DFT results

r2SCAN gives thallium dihydrogen phosphite (TlH$_{2}$PO$_{3}$) (Pna2$_{1}$) (remark: signs depend on the cell's orientation) a piezoelectric coefficient e15 of -0.04 C/m², a piezoelectric coefficient e24 of -0.10 C/m², a piezoelectric coefficient e31 of 0.06 C/m², a piezoelectric coefficient e32 of 0.18 C/m² and a piezoelectric coefficient e33 of 0.01 C/m². r2SCAN predicts that silver indium tungstate (AgInW$_{2}$O$_{8}$) (C2/c) (remark: without LO-TO splitting) has a highest-frequency Γ mode without LO–TO splitting of 897 cm^-1. r2SCAN+SOC predicts that conduction-band electrons in Ca$_{3}$Rh$_{8}$B$_{6}$ (Fmmm) (remark: The undoped crystal's own electrons and holes change the coefficient by 10 μV/K or more up to 10²¹ per cm³ at 300 K, up to 10²¹ at 600 K and up to 10²¹ at 900 K, and the second set's often at heavier doping and lower temperature too. Those values, of which some even have their sign reversed, hang on the overlap, and on giving electrons and holes the same relaxation time. r2SCAN can close a real gap) has a S at carrier concentration 1e+18 cm⁻³ and T = 900 K of -1 μV/K, a S at carrier concentration 1e+19 cm⁻³ and T = 900 K of -1 μV/K, a S at carrier concentration 1e+20 cm⁻³ and T = 900 K of 0 μV/K and a S at carrier concentration 1e+21 cm⁻³ and T = 900 K of 4 μV/K. r2SCAN predicts that SrRu$_{2}$P$_{2}$ (I4/mmm) has a linear thermal expansion coefficient α$_{a}$ at room temperature of 4.0 ×10⁻⁶ K⁻¹, an α$_{b}$ (300 K) of 4.0 ×10⁻⁶ K⁻¹ and a linear thermal expansion coefficient along the c axis at room temperature of 20.0 ×10⁻⁶ K⁻¹.